Computed values

| Crystal | Space group | System | Functional | Remark | Result |
|---|---|---|---|---|---|
| Cs3H2Br | P-3m1 | neutral H interstitial, 24-atom cell | optB88-vdW | - | net spin magnetization integrated over the cell 1 μB; highest spin moment of any atom 0.129 μB |
| Sr2Ag2ZrS5 | C2/m | (010) surface, 5.8 Å film | r2SCAN meta-GGA | - | E_vac − E_CBM 4.4 eV |
| SnGa2CaO6 | R-3 | - | DFT (PBEsol) | doubtful | hole effective mass (harmonic mean over directions) 1.875 m₀ |
| MoTi2ZrN2 | P2/m | oxygen atom occupying a nitrogen lattice site (ON) (next to 4 Ti and 2 Zr), 1/8 substitution | r2SCAN meta-GGA | - | electronic DOS in a window of about ±0.4 eV centered on the Fermi energy 0.480 states/eV per atom |
| InAu2Ba | R-3m | strontium atom occupying a barium lattice site (SrBa), 1/8 substitution | HSE06 hybrid DFT | doubtful: it includes the strain energy of another functional's geometry | substitutional energy 0.1 eV |
| SnZnKCs (010) surface | Ama2 | slab thickness = 12.3 Å | HSE03+SOC | doubtful: the gap is so narrow that the bands may be crossed or inverted | calculated minimum direct energy gap 0.072 eV |
| W3NbSSe7 | Pm | neutral tungsten-site vacancy (VW) (site 1 of 3), relative to the pure elements, supercell of 24 atoms | optB88-vdW | doubtful: it includes the strain energy of another functional's geometry | formation energy E_f 3.5 eV |
| CrAl4 | I4/m | - | HISS | - | calculated band gap 0.0 eV |
| AlZnBaSi2 | I-4m2 | neutral silicon-site vacancy (VSi), 25-atom simulation cell | r²SCAN+SOC | - | electronic DOS in a window of about ±0.4 eV centered on the Fermi energy 0.322 states/eV per atom |
| boron carbide (B13C2) | - | nitrogen atom occupying a boron lattice site (NB) (next to 6 B), 7.69% N substitution | r2SCAN meta-GGA | - | electronic DOS in a window of about ±0.4 eV centered on the Fermi energy 0.081 states/eV per atom |
| BaBiO3 (barium bismuthate) | R3 | selenium atom occupying a bismuth lattice site (SeBi) (site 2 of 2), 1/8 substitution | WC | - | calculated ε(lowest unoccupied) − ε(highest occupied) 0.191 eV |
| W3TaS5Se3 | P3m1 | neutral tungsten-site vacancy (VW) (site 3 of 3), 36-atom simulation cell | HSE06+D3(BJ) | - | electronic DOS in a window of about ±0.4 eV centered on the Fermi energy 0.267 states/eV per atom |
| GaZnTa4C2 | P-6m2 | - | SevenNet-l3i5 (machine-learned potential) | - | volume per atom 14 A^3/atom |
| Pb5Se2Te3 | R-3m | (11-20) surface, 4.5 Å film | r2SCAN meta-GGA | - | E_vac − E_CBM 3.3 eV |
| In7Au2Sr3 | C2/m | tin atom occupying an indium lattice site (SnIn) (7-fold site), 1/21 substitution | r2SCAN meta-GGA | - | substitutional energy 0.1 eV |
| Al6GaP7 | R3 | titanium atom occupying an aluminum lattice site (TiAl) (site 2 of 2), 1/12 substitution | r2SCAN meta-GGA | - | a-axis lattice constant 10.27 Å; unit-cell edge length c 9.502 Å; average distance from the dopant site to its 4 nearest neighbors 2.438 Å; atomic volume change ΔΩ/Ω0 0.922 % |
| GaNiPd | P4/nmm | germanium atom occupying a gallium lattice site (GeGa), 1/8 substitution | r2SCAN meta-GGA | - | substitutional energy -0.1 eV |
| Rh2In2Sn | P-3m1 | (10-10) surface, 3.8 Å film | r²SCAN+SOC | - | calculated band gap 0.0 eV |
| MnRu5Ga4 | P4/mmm | (110) surface, 8.4 Å film | PBEsol+DMFT | - | calculated band gap 0.0 eV |
| ZnCu5Sc6 | Cmmm | - | SG4 | doubtful: it includes the strain energy of another functional's geometry | E_f -0.3 eV per atom |
| U2AsN2 | P-3m1 | (11-20) surface, 7.6 Å film | optB86b-vdW+SOC | - | calculated band gap 0.0 eV |
| Ti3Pt | Pm-3n | Ag substituting for Ti, 1 in 24 | HSE06 hybrid DFT | - | electronic DOS in a window of about ±0.4 eV centered on the Fermi energy 0.725 states/eV per atom |
| Ta3NbN4 | Imm2 | (100) surface, 5.9 Å film | DFT (PBEsol) | - | electron work function 4.4 eV |
| In3AuCa3Ge2 | P31m | neutral gold on the germanium site (AuGe), 27-atom simulation cell | r2SCAN meta-GGA | - | mean outward relaxation of the nearest neighbours around the defect -0.003 Å; maximum host-atom displacement Δr_max 0.066 Å |